* Mg6Zr2NbPb3 (C2/m): MACE-MPA-0 (machine-learned potential) arithmetic mean of the Voigt and Reuss shear moduli 33.31 GPa, polycrystalline Young's modulus (Hill) 85.33 GPa, Hill-averaged Poisson ratio 0.281, vL (polycrystal) 4.066 km s⁻¹, aggregate shear-wave velocity VS 2.245 km s⁻¹, Debye temperature from elastic wave velocities 266.5 K
* Mg3SnSe4 (Cmmm): r2SCAN E_f -1.1 eV per atom
* Ti₆Nb₄CoPd (No. 139): HSE06 cell volume per atom 16 Å³/atom
* TlScS₂ (No. 194): r2SCAN E_f -1.6 eV per atom
* PtTiCuAl (No. 131): r2SCAN cell volume per atom 14 Å³/atom
* TaRuCo (No. 194), +3% uniaxial strain along [0001], other dimensions held: MACE-MPA-0 (machine-learned potential) (remark: without LO-TO splitting) highest phonon wavenumber at q = 0 (without LO–TO splitting) 226 1/cm
* BaCu₂GeSe₄ (No. 23): rev-vdW-DF2 arithmetic mean of the Voigt and Reuss shear moduli 14.09 GPa, polycrystalline Young's modulus (Hill) 36.70 GPa, Hill-averaged Poisson ratio 0.302, vL (polycrystal) 3.118 km s⁻¹, aggregate shear-wave velocity VS 1.659 km s⁻¹, Debye temperature from elastic wave velocities 185.2 K
* ordered Cd₀.₄Zn₀.₆S₀.₈Se₀.₂ (No. 119): PBEsol E_f -0.7 eV per atom
* BaNi2Pb2O7 (I4/mmm): HSE06 (remark: not the ground state; without LO-TO splitting) highest phonon wavenumber at q = 0 (without LO–TO splitting) 680 1/cm
* Co₂NiSi₃ (No. 12): BEEF-vdW E_f -0.4 eV per atom
* Sr₃Ga₂SnSi (No. 44): PET-OMAD-S (machine-learned potential) bulk modulus B 39 GPa
* Ca₂HfVN₄ (No. 10): PBEsol density of states within about 0.2 eV of the Fermi energy 0.374 states/eV per atom, arithmetic mean of the Voigt and Reuss shear moduli 141.6 GPa, polycrystalline Young's modulus (Hill) 340.3 GPa, Hill-averaged Poisson ratio 0.202, vL (polycrystal) 7.624 km s⁻¹, aggregate shear-wave velocity VS 4.661 km s⁻¹
* Fe₇NiN₂ (No. 139): r2SCAN (remark: doubtful: two programs disagree under PBEsol) cell volume per atom 11 Å³/atom
* Ta₂Ru (No. 164): HSE06 (remark: doubtful: it includes the strain energy of another functional's geometry) E_f -0.4 eV per atom
* Cu₂In (No. 63): HSE06 (remark: doubtful: it includes the strain energy of another functional's geometry) E_f 0.0 eV per atom; vs observed: Cu2In (η, P63/mmc): formation enthalpy = -24 kJ/mol
* CaVO₂ (No. 166): HSEsol (remark: not the ground state) magnetization M 0.8 Bohr magnetons per atom